Crystal, Functional, Remark, Result
gas-phase silylation reaction AlH(CH3)2 + SiH2Cl2 → Al(SiHCl2)(CH3)2 + H2, r²SCAN-D4//ωB97X-D3(BJ), not checked against measurements, enthalpy change of the reaction at 298 K 0.7 kJ/mol
the gas-phase reaction TaF4(NiPr2) → TaF4(NHiPr) + propene, CCSD(T)//PBE0-D3(BJ), not checked against measurements, reaction enthalpy ΔHr at T = 298 K 67.2 kJ/mol